| Crystal | Symmetry | Case | Theory | Remark | Axial ¹⁹⁵Pt hyperfine coupling b (A∥ = a + 2b) [MHz] |
|---|---|---|---|---|---|
| wurtzite AlN | - | platinum atom occupying an aluminum lattice site, charge +1, spin 1, about C3v symmetry, nucleus: Pt with 4 N at 2.03 to 2.05 Å, part of the defect and with the most spin | DD-PBE0 on HSE06 geometries | transition-metal guests' couplings missed their lab check; the orbital term is left out, and may be large | -238 |
| 4H-SiC | P6$_{3}$mc | platinum atom occupying a silicon lattice site, 4H polytype, charge +1, spin 1/2, on the hexagonal site of Si, about Cs symmetry, nucleus: Pt with 4 C at 2.01 to 2.07 Å, part of the defect and with the most spin | r2SCAN on HSE06 geometries | transition-metal guests' couplings missed their lab check; the orbital term is left out, and may be large; in a test radical the isotropic part was over 25% off the all-electron value | 323 |
| zinc blende GaAs | F$\bar{4}$3m | platinum atom occupying a gallium lattice site, charge -2, spin 1/2, about Cs symmetry, nucleus: Pt with 4 As at 2.41 to 2.42 Å, part of the defect and with the most spin | PBEsol on HSE06 geometries | transition-metal guests' couplings missed their lab check; the orbital term is left out, and may be large | 190 |
| corundum (Al$_{2}$O$_{3}$) | - | platinum atom occupying an aluminum lattice site, charge -1, spin 1, about C3 symmetry, nucleus: Pt with 6 O at 2.09 to 2.22 Å, part of the defect and with the most spin | PBEsol on HSE06 geometries | transition-metal guests' couplings missed their lab check; the orbital term is left out, and may be large | -23.5 |